Computed values

Crystal & Space group & System & Method & B_0 [GPa] & lab value \\
\hline
B2 MgY & No. 221 & started as CsCl type & PET-OMat-S (machine-learned potential) & 40 & bulk modulus = 42 GPa (Voigt average from measured stiffnesses) \\